Calculated properties

Crystal  Symmetry  Case  Theory  Result  observed
VNbO4  P21  spins ferromagnetic  r2SCAN  magnetic moment 0.33 μB per atom  -
orthorhombic TaYLa2O7  Cmmm, No. 65  -  HSE06@PBE  computed band gap 4.96 eV  -
RuIrCu6Al8  Cmmm  -  PBE  density of states within about 0.4 eV of the Fermi level 0.296 states/eV per atom  -
wurtzite BP  -  -  rev-vdW-DF2  bulk modulus 165 GPa  BP (F-43m): bulk modulus 169 GPa